Li2CrOF5 [Cm] by vdW-DF-cx -> largest local magnetic moment (spin contribution) 0.985 μ_B
barium zirconium manganese oxide Ba2ZrMnO6 [Fm-3m] by MS-B86bl (remark: not the ground state) -> largest local magnetic moment (spin contribution) 2.749 μ_B
BaRhSbO6 [P312] by LDA -> largest local magnetic moment (spin contribution) 1.021 μ_B
zinc chromium fluoride ZnCrF6 [R-3], -1.2% axial strain in the [0001] direction by mBJ -> largest local magnetic moment (spin contribution) 1.601 μ_B
manganese aluminum fluoride MnAlF5 [Immm], biaxial ε∥ = +2.4%, (100) plane by WC -> largest local magnetic moment (spin contribution) 4.441 μ_B, E_strain 9.379 meV per atom, mean in-plane stress (negative in compression) 4.920 GPa; vs measured: unstrained MnAlF5 (phase not stated): ordered moment = 4.05 μB (for Mn, 1.2 K)
strontium cobalt oxide SrCoO2 [P3121] by r2SCAN+rVV10 -> largest local magnetic moment (spin contribution) 2.442 μ_B
GdSc5TeO12 [P1] by HISS -> largest local magnetic moment (spin contribution) 6.901 μ_B, E_mix (ref. Gd6TeO12 and Sc6TeO12, both R-3) 17.95 meV per atom
CuSiO3 [Pmma], biaxial ε∥ = +1%, (001) plane by r2SCAN+rVV10 (remark: not the ground state) -> largest local magnetic moment (spin contribution) 0.697 μ_B
BaIr intermetallic [R-3m] by r2SCAN -> largest local magnetic moment (spin contribution) 0.525 μ_B
silver chromium bismuth chloride AgCr2BiCl8 [I422] by HSE06 (remark: not the ground state; doubtful: two programs disagree under PBEsol) -> largest local magnetic moment (spin contribution) 3.604 μ_B
NiO [R-3m] by HISS -> largest local magnetic moment (spin contribution) 1.733 μ_B; vs measured: ordered moment = 1.8 μB (NaCl type, rhombohedrally distorted, for Ni)
hexagonal Gd2O3 [P-3m1], -3.6% biaxial strain in the (10-10) plane by HISS -> largest local magnetic moment (spin contribution) 6.917 μ_B, E_strain 18.12 meV per atom, mean in-plane stress (negative in compression) -5.866 GPa